compound & space group & system & functional & remark & result \\
\hline
Cd$_{7}$S$_{4}$Te$_{3}$ & Imm2 & - & HSE06 & - & computed band-gap energy 1.39 eV \\
ZrMnAu4 & C2/m & - & PBEsol & without LO-TO splitting & highest optical phonon frequency at Γ 202 cm^-1 \\
NbPdAl & I4mm & - & r²SCAN+SOC & - & density of states within about 0.2 eV of the Fermi energy 0.325 states/eV per atom; mean Fermi speed 5.260 10⁵ m/s \\
La$_{2}$PdAl$_{6}$ & P$\bar{3}$m1 & - & PBEsol & - & B$_{0}$ 80 GPa \\
TaAlAg$_{4}$ & F$\bar{4}$3m & - & r²SCAN & without LO-TO splitting & highest optical phonon frequency at Γ 311 cm^-1 \\
MgLaCu$_{2}$ & Fm$\bar{3}$m & +1.2% isotropic strain within the (111) plane & r²SCAN & doubtful & elastic strain energy -0.517 meV atom⁻¹ \\
Ba$_{2}$Sc$_{2}$O$_{5}$ & P4/mmm & - & HSE06 & without LO-TO splitting & highest optical phonon frequency at Γ 742 cm^-1 \\
CaIn$_{2}$O$_{4}$ & P2$_{1}$/m & - & MACE-MPA-0 (machine-learned potential) & - & formation energy -2.07 eV per atom \\
RuB & P$\bar{6}$m2 & +2% isotropic strain within the (10$\bar{1}$0) plane & PET-OMAD-S (machine-learned potential) & without LO-TO splitting & highest optical phonon frequency at Γ 547 cm^-1 \\
CaMgAsCl & R$\bar{3}$m & - & HSE06+D3(BJ) & - & effective mass of electrons 0.38 m₀ \\
PbHg2TeSSe & P21 & - & PBEsol & - & Pb-site bond length averaged over the 4 nearest neighbours 2.941 Å \\
GaAl$_{2}$N$_{3}$ & Immm & 4 GPa & r²SCAN & - & cell volume per atom 8.5 Å3/atom \\